Simulation summary

r²SCAN+rVV10 gives the etch step (*N)2(*NH)Si(OH) + H2O(g) → (*N)(*NH)Si(OH)2 + *NH (H2O breaking the Si-N back bond (to *N)) on amorphous Si3N4 with 4.3 NH2 and 4.3 NH per nm² (at the Si that starts bonded to O at 1.64, N at 1.71, N at 1.79 and N at 1.86 Å, whose 1.86 Å bond breaks, 1.16 nm² cell) (remark: one patch of a glass that a learned potential made; one site of one small amorphous model; the surface is metastable, as it has a lower form; so low a frequency is only rough) a lower bound on the transition state's imaginary frequency of 154 cm-1.